| formula | space group | method | result |
|---|---|---|---|
| IrRu3Pt2Ni2Si8 | Cm | r²SCAN | volumetric mass density 9.739 g/cc; mean nearest-neighbor separation 2.391 Å; unit-cell parameter a 11.71 Å; unit cell dimension b 6.966 Å; cell parameter along the c axis 5.962 Å; β (conventional cell) 120.6 degrees |
| Hf2CuAgGe4 | P-4m2 | r²SCAN | volumetric mass density 10.08 g/cc; mean nearest-neighbor separation 2.676 Å; average bond length from Cu to its 8 closest atoms 2.652 Å; average bond length from Ag to its 8 closest atoms 2.652 Å |